Calculated properties

Q: What does DFT-PBE give for TaZr2C (P6_3/mmc, hexagonal) (remark: doubtful: it includes the strain energy of another functional's geometry)?
A: The E_f is -0.30 eV/atom.

Task: estimate the PBE0@PBE result for LiAsO3 (R3m, rhombohedral).
Answer: theoretical E_g^dir 3.528 eV